reaction cyclo[CH(SiH3)CHCHCHCH]* → cyclo[CH(SiH2)CHCHCHCH]* + H* on Si/Ti-terminated C54-TiSi2(131) (axes a < b < c) | rev-vdW-DF2 | d(Si–H) at the transition state for the bond being cleaved 2.02 Å | transition-state imaginary-mode wavenumber with immobile slab atoms, sign dropped 454 cm^-1 | net atomic Bader charges summed over the adsorbate in the transition state -1.70 e | ZPE(TS) − ZPE(reactant state) -0.07 eV